Simulation summary

Formula	Symmetry	Case	Method	Step relaxation energy per period (unrelaxed minus relaxed) [meV]	Number of extra broken bonds per step period relative to the terraces (2.94 Å cutoff)	Translational period parallel to the ledge [Å]	h_step [Å]
cobalt	Fm3̄m	type A step (close-packed edge, {100}-type riser) between (111) terraces, no reconstruction, monolayer-high, from the (223) vicinal surface with 9.9 Å wide terraces	PBEsol	29	2	2.45	2.00